DFT results

Ag2Cu2TeO6 (110) (C2/m), top layer Cu, then 2 O, from the bulk band edges by r2SCAN meta-GGA => ionization potential (IP) 5.62 eV
Co(C4H6N8)(N3)2 (010) (P-1), top layer 3 N (out of CH2N4), then Co, 2 N, CH2N4 and N, from the bulk band edges by r2SCAN+rVV10 => ionization potential (IP) 5.65 eV
Zn2SiO4-III (210), top layer O, then Zn and O, from the bulk band edges by r2SCAN meta-GGA => ionization potential (IP) 7.68 eV
Y3Si5ON9 (010) (Pbcm), top layer Y, then 2 N (out of SiON2) and 2 Y, from the bulk band edges by r2SCAN meta-GGA => ionization potential (IP) 3.74 eV